First-principles data

* LaCu2 [P6/mmm]: r2SCAN + spin-orbit coupling (remark: not checked against measurements) ballistic-limit conductance per cross-sectional area, current crossing the (0001) plane 0.508 ×10¹⁵ S/m², ballistic-limit conductance per cross-sectional area, current crossing the (10-10) plane 0.688 ×10¹⁵ S/m², ballistic-limit conductance per cross-sectional area, current crossing the (11-20) plane 0.713 ×10¹⁵ S/m², ballistic-limit conductance per cross-sectional area, current crossing the (10-11) plane 0.644 ×10¹⁵ S/m², average Sharvin conductance per unit area over all plane orientations 0.659 ×10¹⁵ S/m²
* Al [Fm-3m], Cu_Al-B_i pair, supercell of 108 sites, pair distance 4.41 Å, 1 shared host neighbour, B with 6 neighbouring Al: PBEsol on rescaled r2SCAN geometries (remark: not checked against measurements; takes r2SCAN's k-mesh correction, which is too large for this functional; may not be converged with the k-mesh) E_bind (> 0 attractive, < 0 repulsive) 0.031 eV
* α-Al2O3(0001) slab with a fluorinated surface holding 15.3 F per nm², ligand transfer F* + TiCl4 → Cl* + TiFCl3, which hands Cl to a top Al atom (originally bonded to 3 O and 3 F), 1.37 nm² supercell: HSE06-D3(BJ)//r2SCAN+rVV10 (remark: not checked against measurements; a surface atom is also pulled from its site) reaction energy to the adsorbed products, referenced to the separated reactants, excluding desorption 1.36 eV
* missing O atom with Cl added, near the boundary of amorphous SiO2 on amorphous InGaZnO4 (model 2), distance from interface 1 into the amorphous SiO2: 1.7 Å: HISS (remark: one site in one model; a nearby site is lower; a lower state of another sort isn't counted; includes a wider rearrangement of the stack; not checked against measurements) energy released on binding a free Cl atom, with the defect in charge state +1 both before and after 4.77 eV
* CH2-bridged OSG (SiCOH) with CH2 at 25% of the bridging sites (modeled as Si32C16O48H32), one CO2 molecule, at the bottleneck of one cell, ring of 8 Si, 2 C and 6 O atoms, centered 1.58 Å from the nearest atom of the unperturbed glass, shortest contact O–H 2.32 Å: transition-state theory on r2SCAN+rVV10 (remark: not checked against measurements; the glass is a bond-switching model; uncertain by an order of magnitude or more; a real film may be far more permeable) common logarithm of that cell's permeation coefficient in mol/(m s Pa) for a dilute gas at 200 °C -19.4, common logarithm of that cell's permeation coefficient in mol/(m s Pa) for a dilute gas at 400 °C -18.1
* reaction Cu(acac)2* → Cu(CH3C(O)CHC(CH2)O)(acac)* + H* on Al-terminated θ-CuAl2(001) precovered with 1.6 acac per nm², 1.83 nm² cell, acac: acetylacetonate: harmonic transition-state theory on rev-vdW-DF2 (remark: this method missed its lab check on clean surfaces' barriers; the surface itself rearranges; the layer rearranges into a higher form than its reference, and a lower one may exist; may be too fast, as any rise to the separated fragments isn't counted) log10(reaction probability per collision from the gas) at 300 °C, site blocking by the layer ignored 0.0
* ZnO (P63mc) at a doping level of 2.6×10²¹ cm⁻³ (6.25% substitution of Zn by Cd), periodic dopants in the neutral charge state, lattice vectors of the r2SCAN-relaxed undoped host, spin-orbit effects omitted: TASK on r2SCAN geometries (remark: not checked against measurements) host-band free-carrier density normalised to the dopant density 0.00
* bixbyite In2O3, H in an interstitial position, +1 charge state, excluding phonon scattering by free carriers: HSE06 (partly with r2SCAN force constants) + T-matrix and Boltzmann transport (remark: the same calculation in r2SCAN missed its lab check on dopants that give free carriers; the defect's scattering is probably a little low) phonon thermal conductivity at room temperature and a defect density of 1 × 10¹⁷ cm⁻³ 12.8 W/m·K, lattice component of the thermal conductivity at room temperature with 1 × 10¹⁸ defects per cm³ 12.8 W/m·K, phonon thermal conductivity at room temperature and a defect density of 1 × 10¹⁹ cm⁻³ 12.7 W/m·K, k_ph (300 K, defect conc. 1e20 cm⁻³) 12.2 W/m·K, κ_L at room temperature with 1 × 10²¹ defects/cm³ 9.71 W/m·K
* Ge segregated at the Σ9 (114)[1-10] symmetric tilt grain boundary in bcc Mo, one solute per 0.84 nm² of boundary area: r2SCAN meta-GGA (remark: only its sign was checked against measurements) change in ideal work of separation per segregant atom, Rice-Wang thermodynamic model, segregant remaining at its as-fractured site (negative if embrittling) -1.17 eV, work of separation with solute minus that without, per area (solute not moved to another surface site after cleavage) -0.22 J m⁻²
* second intermediate in the aqueous cleavage of the Si-O bond of Si(CH2NH2)(OH)2-OSiH3 (a cluster model of a low-k film or a silane's monolayer) by HF with H3O⁺, 3 further explicit waters, etchant at 1 mol/L, its parts already together, associative path; at this point: adduct: ωB97M-V/SMD//B3LYP-D4 Si-O WBO (bond to leaving group) 0.32, central Si atomic charge (IAO) 1.84 e, leaving O atom charge (IAO) -0.86 e, Si-F WBO (newly formed bond) 0.52
* tetragonal (P42/nmc) ZrO2 co-doped with 3.12 at.% Ga and 3.12 at.% Ta (cation basis), zero pressure, one Zr30GaTaO64 SQS: r2SCAN+rVV10 cell volume divided by the number of cation sites 33.50 Å^3
* gas-phase silyl group transfer between NbCl5 and SiH2Cl2 producing Nb(SiHCl2)Cl4 and HCl: transition-state theory with Eckart tunneling on PBE0-D3(BJ)//ωB97X-D3(BJ) (remark: not checked against measurements) log10 of the bimolecular rate constant in cm³/(molecule·s) at 100 °C (high-pressure limit) -30.1, log10 of the bimolecular rate constant in cm³/(molecule·s) at 200 °C (high-pressure limit) -26.8, log10 of the bimolecular rate constant in cm³/(molecule·s) at 300 °C (high-pressure limit) -24.7, log10 of the bimolecular rate constant in cm³/(molecule·s) at 400 °C (high-pressure limit) -23.1
* second intermediate in the aqueous cleavage of the Si-P bond of SiH2(OH)-PH2 (a cluster model of phosphorus-doped silicon) by F⁻, 3 further explicit waters, etchant at 1 mol/L, associative path; at this point: with the bond broken and a new group on the center: B3LYP-D4/C-PCM Si–P(leaving group) distance 4.033 Å, Si-F bond length (entering group) 1.638 Å, ∠(new bond, bond to LG) 90 °
* a-SiC:H with 42 at.% H (modeled as Si40C44H60), reaction Si-Si + H2 → Si-H + H-Si of one molecule with one Si-Si bond, at one representative 2.28 Å bond, attacked Si coordinated to 2 C and 2 Si, leaving Si coordinated to 3 C and 1 Si at 103°, 112° and 117° to that bond: r2SCAN on r2SCAN+rVV10 geometries (remark: the same calculation in r2SCAN+rVV10 missed its lab check on reaction energies; the glass is a bond-switching model) energy change on reaction, starting from the free gas and the gas-free glass (negative when favoured) 1.00 eV
* cubic Y2O3 [Ia-3], interstitial As, in the lowest form on its migration path: HSE06 hybrid DFT (remark: a rival form or path lies close; not checked against measurements) V_rel (q = -1, E_F = VBM) 25.8 Å^3, relaxation volume for q = -1, E_F at the CBM 21.2 Å^3
* A15 V3As [Pm-3n]: r2SCAN meta-GGA cell parameter a 4.704 Å; vs experiment: a = 4.75 Å (A15)